- H-saturated Si(100)-2×1 (two H per dimer, one on each Si), band of the symmetric C-H stretch of CH2 bonded to C and N (one mode per cell) at the reacting site after the step Si-H* + Hf(NEtMe)4 → Si-Hf(NEtMe)3* + HNEtMe, 1.2 nm² per periodic cell: DFT-PBEsol (remark: not checked against measurements; the product may have lower forms; rough, from few k-points) infrared intensity (per cell, summed over both in-plane directions) 44 km/mol